Computed values

| crystal | space group | system | functional | wavenumber of the lowest-lying optical phonon at the Brillouin zone centre (negative if imaginary) [cm⁻¹] |
|---|---|---|---|---|
| TiHfPb₂O₆ | R3m | - | MACE-MPA-0 (machine-learned potential) | -30.94 |
| SnTi₂BaO₆ | P4/mmm | - | DFT (PBEsol) | -175.3 |
| RuAl₃Ti₄ | Im-3m | - | DFT (PBEsol) | -51.68 |
| Ga₂TeSe | P-6m2 | - | PET-OMat-S+D3(BJ) (machine-learned potential) | 18.84 |
| CuAgCd | Imma | - | PET-MAD-S 1.6 (machine-learned potential) | -39.37 |
| WC-type NbN | P-6m2 | (0001)-plane biaxial strain: -1% | PET-MAD-S 1.6 (machine-learned potential) | 507.6 |
| 1T-PtSe₂ | P-3m1 | (0001)-plane biaxial strain: -1.5% | PBE+D3(BJ) | 164.1 |
| InGaPAs | R3m | +1% biaxial strain in the (0001) plane, other dimensions held | PET-OMat-S (machine-learned potential) | 54.51 |
| TiS₂ | - | 2D slab | DFT (PBEsol) | 153.6 |
| ZnNi₂Re | Pmmm | - | optB88-vdW | 84.37 |
| GeSnO₃ | Pm-3m | - | DFT (PBE) | -232.1 |
| Cs2MoNaF6 | Fm-3m | -2.4% biaxial strain in the (111) plane | PET-OMat-S (machine-learned potential) | 66.27 |
| Mo₅B₆ | Cmmm | - | SevenNet-0 (machine-learned potential) | 45.97 |
| NaRbH₂O₂ | Pm | biaxially strained by +3% in the (001) plane, cell otherwise fixed | DFT (PBE) | 45.89 |
| ReTe₂ | P6₃/mmc | - | rev-vdW-DF2 | 22.95 |
| GaAl2BN4 | Amm2 | - | MACE-MPA-0+D3(BJ) (machine-learned potential) | -172.1 |